DFT results

We ran SevenNet-0+D3(BJ) (machine-learned potential) on Br1 Cl1 N2 Ti2 (Pmm2) and found that its mean atomic volume is 17.1 Å³ per atom.
We ran HSE06@PBE on calcium titanate-type magnesium aluminate and found that its calculated minimum direct band gap is 7.098 eV.